DFT results

CuGeAsTe (R3m, no. 160) by the Boltzmann equation for a metal (on r²SCAN's electron-phonon coupling, with PBEsol's spin-orbit correction) -> mean free path of electrons at 300 K in r2SCAN, with any correction for spin-orbit coupling 8.4 nm, phonon-limited resistivity at 300 K in r2SCAN, with any correction for spin-orbit coupling 55.04 μΩ cm, resistivity at 300 K of a square wire 8 nm wide in r2SCAN, with any correction for spin-orbit coupling 94.0 μΩ cm, Drude lifetime of the electrons at 300 K 15.4 fs, ratio of the highest to the lowest resistivity by direction in r2SCAN, with any correction for spin-orbit coupling 1.49, phonon-limited resistivity at 300 K along the best direction in r2SCAN, with any correction for spin-orbit coupling 48.97 μΩ cm
Tl2SiTe3 (P-1, no. 2) by r²SCAN+rVV10 -> energy of formation -0.23 eV per atom